According to DFT (PBEsol), rhombohedral BaIrRh₂In₄ [R-3m] (remark: without LO-TO splitting) has a highest Γ-point phonon frequency of 194 cm-1.
At the rVV10 level, monoclinic Mn₂GeCl₆ [C2/m] (remark: without LO-TO splitting) shows a highest Γ-point phonon frequency of 239 cm-1.
According to SevenNet-l3i5 (machine-learned potential), BaCuO2 [P4/nmm] (remark: without LO-TO splitting) has a highest Γ-point phonon frequency of 403 cm-1.
According to DFT (PBEsol), hexagonal SrNbB₄ [P6/mmm] (remark: without LO-TO splitting) has a highest Γ-point phonon frequency of 769 cm-1.
According to PET-OMat-S (machine-learned potential), TiFe3Al2 [P4/mmm] (remark: without LO-TO splitting) has a highest Γ-point phonon frequency of 337 cm-1.
At the DFT (PBEsol) level, tetragonal Hg₃Zn₂S₅ [I-4m2] (remark: without LO-TO splitting) shows a highest Γ-point phonon frequency of 296 cm-1.
According to SevenNet-l3i5 (machine-learned potential), V6AgSe8 [R-3] (remark: without LO-TO splitting) has a highest Γ-point phonon frequency of 307 cm-1.
At the PET-OMAD-S (machine-learned potential) level, orthorhombic MgCdHg₂Te₄ [Pmm2] (remark: without LO-TO splitting) shows a highest Γ-point phonon frequency of 241 cm-1.
According to MACE-MPA-0+D3(BJ) (machine-learned potential), MgZnSnO4 [Cm] (remark: without LO-TO splitting) has a highest Γ-point phonon frequency of 674 cm-1.
According to DFT (PBEsol), rhombohedral SnSi₅ [R32] (remark: without LO-TO splitting) has a highest Γ-point phonon frequency of 484 cm-1.
At the PET-OMat-S (machine-learned potential) level, hexagonal PtNi₃Ge₂ [P-6m2] (remark: without LO-TO splitting) shows a highest Γ-point phonon frequency of 277 cm-1.
At the DFT (PBEsol) level, ScPd6Ge2 [P-62m] (remark: without LO-TO splitting) shows a highest Γ-point phonon frequency of 272 cm-1.
According to rVV10, monoclinic C₁₂H₈AgN₅O₃ [C2] (at 4 GPa) (remark: without LO-TO splitting) has a highest Γ-point phonon frequency of 3185 cm-1.
At the DFT (PBEsol) level, rhombohedral CaTiH₆ [R-3] (remark: without LO-TO splitting) shows a highest Γ-point phonon frequency of 1636 cm-1.
According to SevenNet-l3i5 (machine-learned potential), trigonal Zr₃CrIn₂C₂ [P3m1] (remark: without LO-TO splitting) has a highest Γ-point phonon frequency of 542 cm-1.
According to rVV10, tetragonal LaRuAuGa₂ [P4/nmm] (remark: without LO-TO splitting) has a highest Γ-point phonon frequency of 244 cm-1.
According to CHGNet 0.3.0+D3(BJ) (machine-learned potential), monoclinic C₈H₁₀Sb₂ [P2₁/c] (remark: doubtful: it relaxed to a cell whose proportions differ from the given one's by over 8%; without LO-TO splitting) has a highest Γ-point phonon frequency of 2955 cm-1.
According to DFT (PBEsol), ScRuAl5 [P4/mmm] (remark: without LO-TO splitting) has a highest Γ-point phonon frequency of 372 cm-1.
At the PET-OMAD-S (machine-learned potential) level, triclinic YIn₂Hf₃C₅N [P1] (remark: without LO-TO splitting) shows a highest Γ-point phonon frequency of 650 cm-1.
At the MACE-MPA-0 (machine-learned potential) level, tetragonal Ti₂MnIn [P4/mmm] (remark: doubtful: it relaxed to a cell whose proportions differ from the given one's by over 8%; without LO-TO splitting) shows a highest Γ-point phonon frequency of 215 cm-1.
At the SevenNet-0 (machine-learned potential) level, Mn2Nb5 [I4/mmm] (remark: without LO-TO splitting) shows a highest Γ-point phonon frequency of 222 cm-1.
At the MACE-MPA-0 (machine-learned potential) level, rhombohedral Be₃Zn₄S₅Se₂ [R3m] (remark: without LO-TO splitting) shows a highest Γ-point phonon frequency of 564 cm-1.
According to MACE-MPA-0 (machine-learned potential), monoclinic Zr₂InTe₄ [P2/m] (remark: without LO-TO splitting) has a highest Γ-point phonon frequency of 214 cm-1.
At the PET-OMat-S (machine-learned potential) level, CdAg4As2 [R-3m] (remark: without LO-TO splitting) shows a highest Γ-point phonon frequency of 149 cm-1.
According to MACE-MPA-0 (machine-learned potential), cubic Ba₂NbMoO₆ [Fm-3m] (remark: not the ground state; without LO-TO splitting) has a highest Γ-point phonon frequency of 779 cm-1.
According to MACE-MPA-0 (machine-learned potential), rhombohedral Ru₅Pt₂Ni [R-3m] (remark: without LO-TO splitting) has a highest Γ-point phonon frequency of 311 cm-1.
At the SevenNet-l3i5 (machine-learned potential) level, orthorhombic Cd₄OS₃ [Pmn2₁] (remark: without LO-TO splitting) shows a highest Γ-point phonon frequency of 364 cm-1.
At the r2SCAN+D3(BJ) level, C3S8 [P-1] (remark: without LO-TO splitting) shows a highest Γ-point phonon frequency of 1440 cm-1.
At the DFT (PBEsol) level, Ta4CoNi3Si4 [Pmm2] (remark: without LO-TO splitting) shows a highest Γ-point phonon frequency of 374 cm-1.
According to PET-OMat-S (machine-learned potential), CoCu [P-3m1] (remark: without LO-TO splitting) has a highest Γ-point phonon frequency of 267 cm-1.
At the PET-OMat-S (machine-learned potential) level, trigonal Ca₆Pt₂Au [P-31m] (remark: without LO-TO splitting) shows a highest Γ-point phonon frequency of 199 cm-1.
At the PET-OMAD-S (machine-learned potential) level, Rb2SiAsP [Ima2] (remark: without LO-TO splitting) shows a highest Γ-point phonon frequency of 463 cm-1.